Calculated properties

diamond cubic Si (space group Fd-3m), Ag on Si's site, in its lowest form at each charge / HSE06 (remark: a charge isn't stable at this strain) / formation energy relative to the unstrained crystal at -1.5% hydrostatic volume strain, charge -2, Fermi energy at the valence band edge: 39 meV / formation energy shift for q = -2 at EF = EV under -2% in-plane biaxial strain on (001), energetically preferred orientation: -231 meV / formation energy shift for q = -2 at EF = EV under +2% in-plane biaxial strain on (001), energetically preferred orientation: -571 meV / ΔE_form (+1% strain, uniaxial stress ∥ [110], q = -2, EF at VBM, most stable orientation): -133 meV
monoclinic HfO2 (space group P21/c), Rh on Hf's site, in its lowest form at each charge / HSE06 (remark: the spin is unsure; the supercell may bias an open shell's anisotropy; not checked against measurements) / formation energy relative to the unstrained crystal at -1.5% hydrostatic volume strain, charge +1, Fermi energy at the valence band edge: -38 meV / formation energy relative to the unstrained crystal at +1.5% hydrostatic volume strain, charge +1, Fermi energy at the valence band edge: 22 meV / change in defect formation energy at -2% biaxial strain in the (001) plane for charge state +1, with the Fermi level at the VBM: -387 meV / change in defect formation energy at +2% biaxial strain in the (001) plane for charge state +1, with the Fermi level at the VBM: 255 meV / change in defect formation energy at -1% strain under uniaxial stress along [100], charge state +1, Fermi level at the VBM: -40 meV / change in defect formation energy at +1% strain under uniaxial stress along [100], charge state +1, Fermi level at the VBM: 38 meV
ZrSiO4 (zirconium silicate) (space group I4_1/amd, #141), oxygen divacancy, ground-state configuration in each charge state / HSE06 (remark: the supercell may bias an open shell's anisotropy; not checked against measurements) / formation energy relative to the unstrained crystal at -1.5% hydrostatic volume strain, charge +1, Fermi energy at the valence band edge: -63 meV / formation energy relative to the unstrained crystal at +1.5% hydrostatic volume strain, charge +1, Fermi energy at the valence band edge: 48 meV / change in defect formation energy at -2% biaxial strain in the (001) plane for charge state +1, with the Fermi level at the VBM: -22 meV / change in defect formation energy at +2% biaxial strain in the (001) plane for charge state +1, with the Fermi level at the VBM: -59 meV / ΔE_form (-1% strain, uniaxial stress ∥ [100], q = +1, EF at VBM, most stable orientation): -26 meV / ΔE_form (+1% strain, uniaxial stress ∥ [100], q = +1, EF at VBM, most stable orientation): -45 meV
GaN (gallium nitride), Li at the Ga position adjacent to F at the N position, ground-state configuration in each charge state / HSE06 (remark: not checked against measurements) / formation energy relative to the unstrained crystal at -1.5% hydrostatic volume strain, charge +1, Fermi energy at the valence band edge: 106 meV / formation energy relative to the unstrained crystal at +1.5% hydrostatic volume strain, charge +1, Fermi energy at the valence band edge: -116 meV / change in defect formation energy at -2% biaxial strain in the (001) plane for charge state +1, with the Fermi level at the VBM: 320 meV / change in defect formation energy at +2% biaxial strain in the (001) plane for charge state +1, with the Fermi level at the VBM: -251 meV / ΔE_form (-1% strain, uniaxial stress ∥ [100], q = +1, EF at VBM, most stable orientation): 90 meV / ΔE_form (+1% strain, uniaxial stress ∥ [100], q = +1, EF at VBM, most stable orientation): -36 meV
InGaZnO4 (space group P2/m), vacancy of In next to a vacancy of O, with its cations ordered, in its lowest form at each charge / HSE06 (remark: not checked against measurements) / formation energy relative to the unstrained crystal at -1.5% hydrostatic volume strain, charge -1, Fermi energy at the valence band edge: 38 meV / formation energy relative to the unstrained crystal at +1.5% hydrostatic volume strain, charge -1, Fermi energy at the valence band edge: -60 meV / change in defect formation energy at -2% biaxial strain in the (001) plane for charge state -1, with the Fermi level at the VBM: -150 meV / change in defect formation energy at +2% biaxial strain in the (001) plane for charge state -1, with the Fermi level at the VBM: -50 meV / change in defect formation energy at -1% strain under uniaxial stress along [100], charge state -1, Fermi level at the VBM: -48 meV / change in defect formation energy at +1% strain under uniaxial stress along [100], charge state -1, Fermi level at the VBM: 36 meV
cubic Y2O3 (space group Ia-3), F on O's site next to F on O's site, in its lowest form at each charge / HSE06 (remark: the pair may not be bound; not checked against measurements) / formation energy relative to the unstrained crystal at -1.5% hydrostatic volume strain, charge +2, Fermi energy at the valence band edge: 40 meV / formation energy relative to the unstrained crystal at +1.5% hydrostatic volume strain, charge +2, Fermi energy at the valence band edge: -44 meV / formation energy shift for q = +2 at EF = EV under -2% in-plane biaxial strain on (001), energetically preferred orientation: 88 meV / formation energy shift for q = +2 at EF = EV under +2% in-plane biaxial strain on (001), energetically preferred orientation: 15 meV / ΔE_form (-1% strain, uniaxial stress ∥ [110], q = +2, EF at VBM, most stable orientation): 10 meV / ΔE_form (+1% strain, uniaxial stress ∥ [110], q = +2, EF at VBM, most stable orientation): -7 meV
low quartz (silica), interstitial H adjacent to C at the O position, ground-state configuration in each charge state / HSE06 (remark: not checked against measurements) / formation energy relative to the unstrained crystal at -1.5% hydrostatic volume strain, charge -1, Fermi energy at the valence band edge: 42 meV / formation energy relative to the unstrained crystal at +1.5% hydrostatic volume strain, charge -1, Fermi energy at the valence band edge: -43 meV / change in defect formation energy at -2% biaxial strain in the (001) plane for charge state -1, with the Fermi level at the VBM: 133 meV / change in defect formation energy at +2% biaxial strain in the (001) plane for charge state -1, with the Fermi level at the VBM: -145 meV / ΔE_form (-1% strain, uniaxial stress ∥ [100], q = -1, EF at VBM, most stable orientation): 23 meV / ΔE_form (+1% strain, uniaxial stress ∥ [100], q = -1, EF at VBM, most stable orientation): -62 meV
Pt (platinum), Nb at a substitutional site / GGA-PBEsol (remark: this method missed its lab check) / change in defect formation energy at -1.5% volumetric strain under hydrostatic deformation: 40 meV / change in defect formation energy at +1.5% volumetric strain under hydrostatic deformation: -39 meV / E_f(ε) − E_f(0) for biaxial strain ε = -2% in the (111) plane: 101 meV / E_f(ε) − E_f(0) for biaxial strain ε = +2% in the (111) plane: 20 meV / change in defect formation energy at -1% strain under uniaxial stress along [100]: 6 meV / change in defect formation energy at +1% strain under uniaxial stress along [100]: -3 meV
Al (aluminum), Sn at a substitutional site / GGA-PBEsol (remark: this method missed its lab check) / change in defect formation energy at -1.5% volumetric strain under hydrostatic deformation: 87 meV / change in defect formation energy at +1.5% volumetric strain under hydrostatic deformation: -84 meV / E_f(ε) − E_f(0) for biaxial strain ε = -2% in the (111) plane: 131 meV / E_f(ε) − E_f(0) for biaxial strain ε = +2% in the (111) plane: -124 meV / change in defect formation energy at -1% strain under uniaxial stress along [100]: 17 meV / change in defect formation energy at +1% strain under uniaxial stress along [100]: -17 meV
wurtzite AlN (space group P63mc), Ir on Al's site, in its lowest form at each charge / HSE06 (remark: not checked against measurements) / formation energy relative to the unstrained crystal at -1.5% hydrostatic volume strain, charge +1, Fermi energy at the valence band edge: 83 meV / formation energy relative to the unstrained crystal at +1.5% hydrostatic volume strain, charge +1, Fermi energy at the valence band edge: -80 meV / change in defect formation energy at -2% biaxial strain in the (001) plane for charge state +1, with the Fermi level at the VBM: 182 meV / change in defect formation energy at +2% biaxial strain in the (001) plane for charge state +1, with the Fermi level at the VBM: -170 meV / ΔE_form (-1% strain, uniaxial stress ∥ [100], q = +1, EF at VBM, most stable orientation): -16 meV / ΔE_form (+1% strain, uniaxial stress ∥ [100], q = +1, EF at VBM, most stable orientation): -66 meV
4H-silicon carbide, C vacancy adjacent to Cl at the C position, ground-state configuration in each charge state / HSE06 (remark: not checked against measurements) / formation energy relative to the unstrained crystal at -1.5% hydrostatic volume strain, charge +2, Fermi energy at the valence band edge: 166 meV / formation energy relative to the unstrained crystal at +1.5% hydrostatic volume strain, charge +2, Fermi energy at the valence band edge: -174 meV / change in defect formation energy at -2% biaxial strain in the (001) plane for charge state +2, with the Fermi level at the VBM: 468 meV / change in defect formation energy at +2% biaxial strain in the (001) plane for charge state +2, with the Fermi level at the VBM: -291 meV / ΔE_form (-1% strain, uniaxial stress ∥ [100], q = +2, EF at VBM, most stable orientation): 74 meV / ΔE_form (+1% strain, uniaxial stress ∥ [100], q = +2, EF at VBM, most stable orientation): -129 meV
B2 ruthenium aluminide (space group Pm-3m, #221), In at the Ru position / GGA-PBEsol (remark: not checked against measurements) / change in defect formation energy at -1.5% volumetric strain under hydrostatic deformation: 159 meV / change in defect formation energy at +1.5% volumetric strain under hydrostatic deformation: -157 meV / E_f(ε) − E_f(0) for biaxial strain ε = -2% in the (001) plane: 224 meV / E_f(ε) − E_f(0) for biaxial strain ε = +2% in the (001) plane: -211 meV / change in defect formation energy at -1% strain under uniaxial stress along [100]: 38 meV / change in defect formation energy at +1% strain under uniaxial stress along [100]: -37 meV
GaAs (gallium arsenide), As vacancy adjacent to C at the As position, ground-state configuration in each charge state / HSE06 (remark: the pair may not be bound) / formation energy relative to the unstrained crystal at -1.5% hydrostatic volume strain, charge -2, Fermi energy at the valence band edge: -347 meV / formation energy shift for q = -2 at EF = EV under -2% in-plane biaxial strain on (001), energetically preferred orientation: -1114 meV / ΔE_form (-1% strain, uniaxial stress ∥ [110], q = -2, EF at VBM, most stable orientation): -348 meV / ΔE_form (+1% strain, uniaxial stress ∥ [110], q = -2, EF at VBM, most stable orientation): -5 meV
monoclinic ZrO2 (space group P21/c), Cd on Zr's site, in its lowest form at each charge / HSE06 (remark: not checked against measurements) / ΔE^f (q = 0, hydrostatic, ΔV/V0 = -1.5%): 134 meV / ΔE^f (q = 0, hydrostatic, ΔV/V0 = +1.5%): -125 meV / formation energy at -2% (001) biaxial strain relative to the unstrained crystal, q = 0: 307 meV / formation energy at +2% (001) biaxial strain relative to the unstrained crystal, q = 0: -346 meV / change in defect formation energy at -1% strain under uniaxial stress along [100], charge state 0: 73 meV / change in defect formation energy at +1% strain under uniaxial stress along [100], charge state 0: -74 meV
β-gallium(III) oxide (space group C2/m, #12), Li at the Ga position, ground-state configuration in each charge state / HSE06 (remark: the supercell may bias an open shell's anisotropy; not checked against measurements) / ΔE^f (q = 0, hydrostatic, ΔV/V0 = -1.5%): 43 meV / ΔE^f (q = 0, hydrostatic, ΔV/V0 = +1.5%): -51 meV / formation energy at -2% (001) biaxial strain relative to the unstrained crystal, q = 0: 98 meV / formation energy at +2% (001) biaxial strain relative to the unstrained crystal, q = 0: -176 meV / change in defect formation energy at -1% strain under uniaxial stress along [100], charge state 0: 40 meV / change in defect formation energy at +1% strain under uniaxial stress along [100], charge state 0: -42 meV
cubic diamond (carbon), N at a substitutional site adjacent to As at a substitutional site, ground-state configuration in each charge state / HSE06 / ΔE^f (q = 0, hydrostatic, ΔV/V0 = -1.5%): 543 meV / ΔE^f (q = 0, hydrostatic, ΔV/V0 = +1.5%): -531 meV / formation energy relative to the unstrained crystal at -2% biaxial strain in the (001) plane, most stable orientation, defect charge 0: 666 meV / formation energy relative to the unstrained crystal at +2% biaxial strain in the (001) plane, most stable orientation, defect charge 0: -1525 meV / change in defect formation energy at -1% strain under uniaxial stress along [110] for charge state 0, most favorable orientation: 78 meV / change in defect formation energy at +1% strain under uniaxial stress along [110] for charge state 0, most favorable orientation: -508 meV